Formula  Space group  System  Theory  Strain normal to the (001) plane [%]
C16 NiZr2  I4/mcm  +1% isotropic strain within the (001) plane  PBE  -1.009
tetragonal Cu-Co compound CuCo7  P4/mmm  -1.5% isotropic strain within the (001) plane  PBE  1.841
tetragonal samarium manganese silicide (SmMn2Si2)  I4/mmm  -1% isotropic strain within the (001) plane  PBEsol  0.962
K2SbNbO6  P4/mmm  -2.4% biaxial strain in the (001) plane  PBEsol  0.887
tetragonal barium lithium scandium oxide (Ba2LiScO4)  P4/mmm  -0.5% isotropic strain within the (001) plane  PBEsol  0.240
tetragonal cobalt hafnium silicide (Co2HfSi2)  I4/mmm  -4.5% isotropic strain within the (001) plane  PBE  3.581
tetragonal barium calcium titanium oxide (BaCaTi2O6)  P4mm  -3% isotropic strain within the (001) plane  PBE  9.560
tetragonal barium titanium tin oxide (Ba2TiSnO6)  P4/mmm  -1% isotropic strain within the (001) plane  PBE  0.727
tetragonal ordered W0.75Mo0.25O3  P4  -1% isotropic strain within the (001) plane  PBEsol  0.312
In3GaAs2Sb2  P-4m2  +0.75% biaxial strain in the (001) plane  PBE  -0.747
tetragonal strontium titanium niobium oxide (Sr2TiNbO6)  P4/mmm  -3% isotropic strain within the (001) plane  PBE  1.882
chalcopyrite CuInSe2  I-42d  -0.5% biaxial strain in the (001) plane  PBEsol  0.662